Computed values

## 0.25 ML O(hcp)/Ru(0001)-(2×2), surface Ru atom (bonded to 9 Ru, and to O of the adsorbate; 1.2 Å below the adsorbate-free surface's top heavy atom; one of 3 alike) beside reacted MeSO3H (split into CH3O3S (on Ru) and H (on O)), θ = 0.99 nm⁻²
r²SCAN ΔSCF on r²SCAN+rVV10 geometries results
remark: its lab check passed, but had no case like this; other products may be lower
Fermi-referenced Ru 3d5/2 XPS binding energy calibrated to a single measured peak: 279.91 eV
Ru 3d5/2 chemical shift referenced to the substrate's own Ru 3d5/2 line: -0.08 eV
Ru 3d5/2 initial-state shift vs. the substrate line: -0.07 eV
final-state (screening) contribution to the Ru 3d5/2 binding energy shift from the substrate line: -0.01 eV

## bare RuAl(110), surface Ru atom (bonded to 6 Al and 4 Ru, and to S of the adsorbate; 0.1 Å above the adsorbate-free surface's top heavy atom) beside reacted MeSH (split into CH3S (on Ru) and H (on Ru)), coverage 1.00 per nm²
PBEsol ΔSCF on r²SCAN+rVV10 geometries results
remark: its lab check passed, but had no case like this; its calibration, in a metal, may not carry over; other products may be lower
Fermi-referenced Ru 3d5/2 XPS binding energy calibrated to a single measured peak: 278.98 eV